DFT results

formula, theory, remark, BDE(0 K) [eV]
gas-phase bond fission of POBr2 yielding PBr2 + O, r2SCAN-D4//ωB97X-D3(BJ), not checked against measurements, 5.02
the gas-phase dissociation HfH2Cl2 → HfHCl2 + H, CCSD(T)//ωB97X-D3(BJ), not checked against measurements, 3.30
gas-phase dissociation BMe(OEt) → B(OEt) + CH3, r2SCAN-D4//ωB97X-D3(BJ), not checked against measurements, 2.55
gas-phase bond fission of PO(OH) yielding P(OH) + O, CCSD(T)//ωB97X-D3(BJ), not checked against measurements, 7.08